Simulation summary

cyclo-CH(SiCl$_3$)CHCHCHCH/CoSi$_2$(110) (Co/Si termination) by rev-vdW-DF2 → shortest C-Si distance (adsorbate C, surface Si) 1.98 angstrom, shortest C-Co distance (adsorbate C, surface Co) 2.12 angstrom, internal Cl-Si bond length of the adsorbate 2.05 angstrom, internal Si-C bond length of the adsorbate 1.87 angstrom, longest intra-adsorbate C-C bond length 1.55 angstrom